Simulation summary

crystal, symmetry, case, functional, remark, result
orthorhombic Co6GaAl5(010) surface, "Cmmm, no. 65", film thickness 12.0 Å, GGA-PBEsol, -, calculated band gap 0.00 eV
hexagonal Sr7H12Br2, "P-6, no. 174", "neutral V(Br) center (15-fold site), supercell size: 63 atoms", r2SCAN meta-GGA, -, net spin moment of the cell 1 μB; largest spin moment on one atom 0.014 μB
orthorhombic IOF3, "P212121, no. 19", -, r2SCAN+D3(BJ), -, calculated widest gap near the Fermi level 4.018 eV; calculated gap between filled and empty levels 4.018 eV
monoclinic KSnH, "P21/m, no. 11", -, sX-LDA, -, calculated band gap 0.52 eV
orthorhombic Ti5Te(100) surface, "Cmmm, no. 65", film thickness 4.0 Å, r2SCAN+SOC, -, work function 3.84 eV
monoclinic MgRuO4, "P21/c, no. 14", -, r2SCAN meta-GGA, -, formation energy -1.54 eV/atom
hexagonal Hf3Cr3As2P, "P-6, no. 174", -, GGA-PBEsol, -, volume 14.7 Å³/atom
monoclinic Hf2Se3Te, "Pm, no. 6", "neutral Se(Te) center, supercell size: 24 atoms", r2SCAN+D3(BJ), -, mean outward shift of the defect site's first shell of neighbours -0.036 Å; largest shift of a host atom 0.038 Å
orthorhombic Ca2CdBi2(100) surface, "Cmc21, no. 36", film thickness 9.5 Å, DFT-LDA, -, ionization energy 4.11 eV
Hf3Fe2In, P4/mmm, "(101) surface, 11.7 Å film", r2SCAN meta-GGA, -, density of states within about 0.2 eV of the Fermi level 0.653 states/eV per atom
hexagonal Co5Cu(11-20) surface, "P-6m2, no. 187", film thickness 4.9 Å, MEAM (force field), -, surface energy 2.02 J/m2
monoclinic SnC2O4, "C2/c, no. 15", "P(C) center, sublattice concentration 1/12", N12, doubtful: it includes the strain energy of another functional's geometry, substitution energy 0.28 eV
monoclinic P2Se, "P21/m, no. 11", -, r2SCAN+D3(BJ), -, lattice constant a 5.252 Å; lattice constant b 3.384 Å; lattice constant c 7.441 Å
orthorhombic ScPdP, "Pnma, no. 62", "neutral Pd(P) center, supercell size: 24 atoms, reference: pure elements", PET-MAD-S 1.6+D3(BJ) (machine-learned potential), -, formation energy 2.35 eV
orthorhombic Ta2O5, "Pmmn, no. 59", "Ce(Ta) center, 25% Ce doping", GGA-PBEsol, -, lattice constant a 3.909 Å; lattice constant b 13.62 Å; lattice constant c 3.943 Å; mean distance from the doped site to its 6 nearest neighbours 2.237 Å; change in volume per atom 8.769 %
monoclinic CaCu4In8, "C2/m, no. 12", -, SOGGA, -, density of states within about 0.4 eV of the Fermi level 0.340 states/eV per atom
YSc3Al4, Im-3m, -, r2SCAN meta-GGA, -, density of states within about 0.4 eV of the Fermi level 0.454 states/eV per atom; shear modulus (Hill average) 43.20 GPa; Young's modulus (Hill average) 108.7 GPa; energy of mixing from YAl and ScAl in the Pm-3m structure 31.05 meV/atom; Poisson's ratio (Hill average) 0.258
monoclinic Hf2SnS5Se, "Cm, no. 8", -, r2SCAN+rVV10, doubtful: it includes the strain energy of another functional's geometry, energy of mixing from Hf3S5Se and Sn3S5Se in the Cm structure 21.05 meV/atom
tetragonal BaMgGa3(100) surface, "I-4m2, no. 119", film thickness 9.0 Å, r2SCAN meta-GGA, -, work function 3.39 eV
CdZn2S2Se, P63mc, -, PBEsol0, -, calculated widest gap near the Fermi level 2.982 eV; calculated gap between filled and empty levels 2.982 eV
Cu3Au-type PdCu3, -, "Au(Cu) center, 3.7% Au doping", GGA-PBEsol, -, density of states within about 0.4 eV of the Fermi level 0.379 states/eV per atom
triclinic Hf2Nb2C3, "P-1, no. 2", "neutral Nb(i) center, supercell size: 35 atoms", GGA-PBEsol, -, density of states within about 0.4 eV of the Fermi level 0.351 states/eV per atom
orthorhombic Cs2Ag2HfSe4, "C222, no. 21", "neutral V(Hf) center, supercell size: 36 atoms, reference: pure elements", GGA-PBEsol, -, formation energy 6.48 eV
Ga3Al2P4Sb, Cm, -, r2SCAN meta-GGA, -, volume 21.9 Å³/atom
rhombohedral MnBi2GeS6, "R3, no. 146", -, PBEsol+DMFT, not the ground state; doubtful: the result may owe much to the strain of another method's geometry, largest lasting moment of a d shell in the paramagnet 3.656 μB; largest instantaneous moment of a d shell 3.836 μB
hexagonal Ti4AuInC2, "P-6m2, no. 187", -, HSE03, -, density of states within about 0.2 eV of the Fermi level 0.591 states/eV per atom
Zr2NbSe6, -, "I(Se) center (next to 1 Nb and 2 Zr) in a sheet, sublattice concentration 1/18", rev-vdW-DF2, "doubtful: the cells may differ in a second way, such as a distortion that only some of them made, so their differences needn't come from the stated change", density of states within about 0.4 eV of the Fermi level 0.476 states/eV per atom
tetragonal ScFeSi(100) surface, "I4/mmm, no. 139", film thickness 7.7 Å, r2SCAN meta-GGA, doubtful, work function 3.95 eV
K2PdF4, C2/m, "(110) surface, 5.0 Å film", DFT-LDA, -, calculated smallest direct gap 1.972 eV
orthorhombic Ti4Ni2P3, "Amm2, no. 38", -, GGA-PBEsol, -, density of states within about 0.2 eV of the Fermi level 0.537 states/eV per atom; shear modulus (Hill average) 111.0 GPa; Young's modulus (Hill average) 279.7 GPa; Poisson's ratio (Hill average) 0.260; longitudinal speed of sound in a polycrystal 7.689 km/s; transverse speed of sound in a polycrystal 4.381 km/s
tetragonal TaCu2Al, "P4mm, no. 99", "Cd(Al) center, sublattice concentration 1/8", MACE-MPA-0 (machine-learned potential), -, substitution energy 1.36 eV
Nb, Fd-3m, "(111) surface, 6.6 Å film", HSE06 hybrid DFT, -, density of states within about 0.2 eV of the Fermi level 0.610 states/eV per atom